Computed values

DFT-r2SCAN gives orthorhombic YScZr$_{2}$N$_{4}$ (Imma, #74) a mean Y Bader volume of 12.3 Å3, a mean Sc Bader volume of 9.4 Å3, a mean Zr Bader volume of 11.4 Å3 and a mean N Bader volume of 13.8 Å3.
r2SCAN+rVV10 shifted to the HSE06 gap predicts that monoclinic Cs$_{2}$ThTe$_{3}$ (C2/m, #12) has a static index of refraction (electronic only) of 2.36, a high-frequency dielectric constant of 5.55, a refractive index at a wavelength of 589 nm of 2.61, a static electronic birefringence of 0.073, a birefringence at 589 nm of 0.133 and an Abbe's number of 5.7.
DFT-r2SCAN predicts that Mn7Al12 (P-1) has an elastic constant C$_{45}$ of 11.8 GPa, an elastic constant C$_{46}$ of -4.0 GPa and an elastic constant C$_{56}$ of -0.4 GPa.
DFT-r2SCAN gives hexagonal Mo$_{4}$ZnAlC$_{2}$ (P$\bar{6}$m2, #187) a Drude plasma frequency of 4.63 eV, a root mean square (RMS) electron velocity on the Fermi surface of 5.06 ×10⁵ m/s, a λ × ρ$_{0}$ of 12.2 ×10⁻¹⁶ Ω m², a minimum plasma energy ħω_p of 2.38 eV, a max. plasma freq. of 5.42 eV and an electrical resistivity times electron mean free path (ρ·λ) for transport along the best axis of 9.11 ×10⁻¹⁶ Ω m².
DFT-r2SCAN gives Au3In2Bi (Cmcm) a reflectivity (450 nm) of 73 %, a reflectivity (550 nm) of 76 %, a reflectivity (633 nm) of 77 % and a reflectivity (650 nm) of 77 %.
DFT-r2SCAN gives orthorhombic Cr$_{5}$Co$_{6}$Ru (Cmmm, #65) a Drude plasma frequency of 4.15 eV, a root mean square (RMS) electron velocity on the Fermi surface of 3.63 ×10⁵ m/s, a λ × ρ$_{0}$ of 11.5 ×10⁻¹⁶ Ω m², a minimum plasma energy ħω_p of 3.95 eV, a max. plasma freq. of 4.41 eV and an electrical resistivity times electron mean free path (ρ·λ) for transport along the best axis of 10.1 ×10⁻¹⁶ Ω m².
DFT-r2SCAN gives popovite (Cu$_{5}$O$_{2}$(AsO$_{4}$)$_{2}$) a mean Cu Bader volume of 10.2 Å3, a mean As Bader volume of 7.7 Å3 and a mean O Bader volume of 13.0 Å3.
DFT-r2SCAN predicts that monoclinic CaLaRu$_{2}$Si$_{4}$ (Pm, #6) has an average interband ε₂ between 800 and 2500 nm of 25.
DFT-r2SCAN gives tetragonal Ta$_{4}$Mo (I4/m, #87) an elastic constant C$_{11}$ of 310 GPa, an elastic constant C$_{12}$ of 163 GPa, an elastic constant C$_{13}$ of 164 GPa, an elastic constant C$_{33}$ of 316 GPa, an elastic constant C$_{44}$ of 68.1 GPa and an elastic constant C$_{66}$ of 76.9 GPa.
r2SCAN with spin–orbit coupling predicts that orthorhombic Cs$_{2}$GeTe$_{4}$ (Pnma, #62) has a magnitude of the valence-band spin splitting of 0.00 meV, a valence-band spin-splitting strength α$_{v}$ of 0.00 eV Å, a spin splitting of the conduction band of 0.00 meV and a conduction-band spin-splitting coefficient α of 0.00 eV Å.
DFT-r2SCAN gives orthorhombic Ti$_{7}$As$_{2}$S$_{2}$ (Imm2, #44) an average volume per atom of 15.3 A^3/atom.
DFT-r2SCAN gives tetragonal Ti$_{2}$Pd$_{2}$Cu$_{2}$InAl (P$\bar{4}$m2, #115) an occupation n_3d per Ti atom of 2.9, an occupied Ti 3d band center relative to the Fermi level of -1.97 eV, an occupation n_4d per Pd atom of 9.2, an occupied Pd 4d band center relative to the Fermi level of -3.92 eV, an occupation n_3d per Cu atom of 9.7 and an occupied Cu 3d band center relative to the Fermi level of -3.34 eV.